DFT results

At the r2SCAN+rVV10 level, lone scandium atom on a free-standing one-layer 1H-MoTe₂ membrane with one missing Te atom in the top face (remark: not checked against measurements) shows a penetration barrier from above, relative to the landing site of 3.39 eV and a permeation barrier through the sheet from the lower side, relative to the adsorption site where the atom lands of 0.35 eV.